Computed values

Ca3HfNb3N8 in R-3m, rhombohedral by r²SCAN => electrons per atom (filled shells, Hf 5d) 2.1, band centre from the Fermi level (filled shells, Hf 5d) -4.32 eV, electrons per atom (filled shells, Nb 4d) 2.9, band centre from the Fermi level (filled shells, Nb 4d) -4.65 eV, electrons per atom (filled shells, N 2p) 4.3, band centre from the Fermi level (filled shells, N 2p) -3.79 eV
Hf2Co2PdAl5 in P4/mbm, tetragonal by r²SCAN => electrons per atom (filled shells, Hf 5d) 3.1, band centre from the Fermi level (filled shells, Hf 5d) -2.46 eV, electrons per atom (filled shells, Co 3d) 8.0, band centre from the Fermi level (filled shells, Co 3d) -1.74 eV, electrons per atom (filled shells, Pd 4d) 9.3, band centre from the Fermi level (filled shells, Pd 4d) -3.55 eV
HfAs8O18 in C2/c, monoclinic by r²SCAN => electrons per atom (filled shells, Hf 5d) 1.6, band centre from the valence band top (filled shells, Hf 5d) -4.10 eV, electrons per atom (filled shells, As 4s) 1.0, band centre from the valence band top (filled shells, As 4s) -7.49 eV, electrons per atom (filled shells, As 4p) 1.4, band centre from the valence band top (filled shells, As 4p) -4.56 eV
AgZn(SO4)2 in C2/m by r²SCAN => electrons per atom (filled shells, Ag 4d) 9.4, band centre from the valence band top (filled shells, Ag 4d) -2.66 eV, electrons per atom (filled shells, Zn 3d) 10, band centre from the valence band top (filled shells, Zn 3d) -4.46 eV, electrons per atom (filled shells, S 3p) 1.2, band centre from the valence band top (filled shells, S 3p) -6.81 eV
BaAgIn2 in R3m, rhombohedral by r²SCAN => electrons per atom (filled shells, In 5p) 2.5, band centre from the Fermi level (filled shells, In 5p) -2.12 eV
Cs2V5O13 in I4mm, tetragonal by r2SCAN+U => electrons per atom (filled shells, Cs 5p) 6.0, band centre from the valence band top (filled shells, Cs 5p) -7.25 eV, electrons per atom (filled shells, V 3d) 2.9, band centre from the valence band top (filled shells, V 3d) -4.57 eV, electrons per atom (filled shells, O 2p) 4.8, band centre from the valence band top (filled shells, O 2p) -3.78 eV
BaSrCu2 in P63mc, hexagonal by r2SCAN+rVV10 => electrons per atom (filled shells, Ba 5p) 6.0, band centre from the Fermi level (filled shells, Ba 5p) -14.31 eV, electrons per atom (filled shells, Cu 3d) 9.9, band centre from the Fermi level (filled shells, Cu 3d) -3.07 eV
KTl4Cl5 in Immm, orthorhombic by r2SCAN+rVV10 => electrons per atom (filled shells, K 3p) 6.0, band centre from the valence band top (filled shells, K 3p) -12.39 eV, electrons per atom (filled shells, Tl 6s) 1.9, band centre from the valence band top (filled shells, Tl 6s) -3.52 eV, electrons per atom (filled shells, Tl 6p) 0.8, electrons per atom (filled shells, Cl 3p) 5.5
Nb2VIr in P42/mmc, tetragonal by r²SCAN => electrons per atom (filled shells, Nb 4d) 4.3, band centre from the Fermi level (filled shells, Nb 4d) -2.53 eV, electrons per atom (filled shells, V 3d) 3.8, band centre from the Fermi level (filled shells, V 3d) -1.60 eV, electrons per atom (filled shells, Ir 5d) 7.8, band centre from the Fermi level (filled shells, Ir 5d) -3.61 eV
Hf2MoB6 in P6/mmm, hexagonal by r²SCAN => electrons per atom (filled shells, Hf 5d) 3.0, band centre from the Fermi level (filled shells, Hf 5d) -4.67 eV, electrons per atom (filled shells, Mo 4d) 5.0, band centre from the Fermi level (filled shells, Mo 4d) -3.76 eV, electrons per atom (filled shells, B 2p) 2.5, band centre from the Fermi level (filled shells, B 2p) -5.80 eV
Ca3Pd2Au2 in C2/m, monoclinic by r²SCAN => electrons per atom (filled shells, Pd 4d) 9.7, band centre from the Fermi level (filled shells, Pd 4d) -2.97 eV, electrons per atom (filled shells, Au 5d) 9.8, band centre from the Fermi level (filled shells, Au 5d) -4.61 eV
AgTe2Cl in P21/c, monoclinic by r2SCAN+rVV10 => electrons per atom (filled shells, Cl 3p) 5.6, band centre from the valence band top (filled shells, Cl 3p) -2.79 eV